Simulation summary

Task: estimate the r2SCAN+rVV10 result for a single Au adatom on Cu(100) under 3% of biaxial tension (remark: not checked against measurements).
Answer: adatom migration barrier for hopping in the most favorable direction 0.660 eV and surface exchange barrier 0.680 eV